Compound & Space group & Method & Formation energy [eV per atom] \\
\hline
bismuth orthoborate (BiBO$_3$) & R$\bar{3}$c & r2SCAN+rVV10 & -2.01 \\
Ti$_2$VH$_7$ & Cmcm & DFT (r2SCAN) & -0.35 \\